Simulation summary

| compound | symmetry | system | functional | remark | result |
|---|---|---|---|---|---|
| amorphous InGaZnO4 of low density (5.53 g/cm³) | - | O atom (bonded to 2 Ga and 1 Zn at 1.83 to 2.01 Å), defect-free, quenched sample 1 | HSE06 on r2SCAN geometries | such values missed their lab check; a learned potential made the glass | NQCC C_Q for ¹⁷O 5.57 MHz |
| an O vacancy near the interface of monoclinic HfO2(001) on amorphous SiO2 | - | 1.5 Å into the monoclinic HfO2 from interface 1, total charge +2, reaction: H in the O vacancy + H on a nearby anion → the vacancy + H2 | HISS | one path at one site in one model; not checked against measurements | energy barrier from the initial state to the transition state 1.83 eV; backward barrier 0.23 eV; reaction energy, ΔE 1.60 eV |
| the reaction acac* + H2O* → Hacac* + OH* on Mo(110) | - | Hacac: acetylacetone (enol), acac: acetylacetonate | r2SCAN+rVV10//rev-vdW-DF2 | not checked against measurements | surface reaction energy ΔE, each adsorbate in its own cell -0.29 eV |
| an isolated pair of neutral Ne and Hf atoms | - | lowest electronic state found, relative to the separate atoms | scalar-relativistic CCSD(T) | not checked against measurements | interaction energy at a separation of 0.25 Å 6886.5 eV; interaction energy at a separation of 0.3 Å 4439.3 eV; interaction energy at a separation of 0.35 Å 2938.3 eV; interaction energy at a separation of 0.4 Å 2019.3 eV; interaction energy at a separation of 0.45 Å 1435.1 eV; interaction energy at a separation of 0.5 Å 1043.3 eV |
| gas-phase reaction Cu(acac)(OH2) → Cu(acac) + H2O | - | acac: acetylacetonato | a collision-limit estimate on ωB97M(2)//PBE0-D3(BJ) | not checked against measurements | upper-limit estimate of log10(k∞ / s⁻¹) at T = 200 °C 8.7; upper-limit estimate of log10(k∞ / s⁻¹) at T = 300 °C 10.0; upper-limit estimate of log10(k∞ / s⁻¹) at T = 400 °C 11.0 |
| fcc Al Σ9 (221)[1-10] symmetrical tilt grain boundary with Hg impurity | - | Γ = 1/0.96 atoms/nm² | r2SCAN | only its sign was checked against measurements | Rice-Wang change in cleavage work per impurity atom (negative when embrittling), impurity at its minimum-energy site on either cleaved surface -0.59 eV; work of separation with solute minus that without, per area (solute at the most stable site of either fracture surface) -0.10 J/m² |
| α-quartz SiO2 | P3221 | interstitial Pt, net spin 1 μB at charge -1 and 0 μB at charge -2, in a metastable form at charge -2 | DD-r2SCAN + one-dimensional multiphonon theory with HSE06 coupling | one charge is never the lowest (negative U); the repulsion is overstated; such values missed their lab check badly, and real capture can be far faster | direct MPE electron capture cross section at room temperature (initial charge -1) 2.1e-18 cm² |
| 4H-CSi | P63mc | (V(Si) + V(C)) complex, 4H polytype, charge -1, spin 1/2, on the quasi-cubic site of C and the quasi-cubic site of Si, about Cs symmetry, nucleus: C with 3 Si at 1.82 to 1.84 Å, with the most spin | HSE06 | - | smallest-magnitude principal component of the carbon-13 HFC tensor 62.2 MHz; ¹³C hyperfine principal value A2 (intermediate in magnitude) 62.2 MHz; largest-magnitude principal value of the ¹³C hyperfine tensor 226 MHz; core-polarization contribution to the ¹³C isotropic hyperfine coupling constant -62.6 MHz |
| aqueous conversion of [Cd(C3H4N2)(H2O)5]²⁺ (octahedral, singlet, ligand bound by 1 ring N, protonated at ring N) to [Cd(C3H4N2)(H2O)6]²⁺ (pentagonal bipyramidal, singlet, ligand bound by 1 ring N, protonated at ring N) | - | balanced by liquid water; ligand, in any protonation state: pyrazole | r2SCAN-D4/SMD//B3LYP-D4 with no outer waters | not checked against measurements | ΔG⦵ at 25 °C 5.0 kJ mol⁻¹ |
| NiSi | Pnma | S bound to the Ni vacancy | r2SCAN+rVV10 on rescaled r2SCAN geometries | not checked against measurements | log10 of the vacancy concentration per host atom required to trap 50% of the S at 100 °C -28.8; log10 of the vacancy concentration per host atom required to trap 50% of the S at 400 °C -16.1; log10 of the vacancy concentration per host atom required to trap 50% of the S at 800 °C -10.2 |
| N_O in amorphous In-Ga-Zn-O (In:Ga:Zn = 10:1:1) | - | site mean | HISS | a learned potential made the glass; not checked against measurements, and a related check on crystals missed | (+/−) level's depth below the conduction band minimum 0.82 eV; (+/−) level relative to the valence band maximum 2.14 eV |
| aqueous [BF4]⁻ | - | tetrahedral, singlet | ωB97M-V/SMD//B3LYP-D4 with no outer waters | - | B-F bond order (Wiberg) 0.71 |
| N on O's site in amorphous In-Ga oxide (In:Ga = 1:1) | - | at an O site originally bonded to Ga at 1.82 Å, Ga at 2.01 Å, In at 2.16 Å, In at 2.20 Å | r2SCAN | a learned potential made the glass; not checked against measurements, and a related check on crystals missed; the RPA puts such levels lower in energy; one site in one model; includes a lasting rearrangement of the glass | (+/−) level's depth below the conduction band minimum 0.00 eV |
| the reaction 1/2 [Cu(iPr-amd)]2(g) + 3/2 [AlCl3]2(g) + 11/2 H2(g) → CuAl2(s) + AlH2(iPr-amd)(g) + 9 HCl(g) | - | iPr-amd: N,N'-diisopropylacetamidinate | r2SCAN+rVV10//rev-vdW-DF2 | this method missed its lab check, putting depositions too far uphill | E_elec(products) − E_elec(reactants) 9.80 eV; reaction free energy at 200 °C with each gas at 1 bar 7.64 eV; reaction free energy at 300 °C with each gas at 1 bar 7.20 eV; reaction free energy at 400 °C with each gas at 1 bar 6.77 eV |
| neutral loss of CH2 on electron ionization of gaseous C2H3Cl (products: CHCl⁺ + CH2 + 2 e⁻) | - | parent molecule: chloroethylene | ωB97M-V//ωB97X-D3(BJ) | - | thermochemical reaction threshold ΔE(0 K) 16.16 eV |
| BN | F-43m | O substituting for N at the (111) coherent twin boundary, rotational twin, charge state +1 | HSE06 on r2SCAN geometries | not checked against measurements | dopant segregation energy at the site closest to the fault plane, taken from the side of the polar fault with the lower dopant energy, negative values meaning segregation is favored -0.027 eV |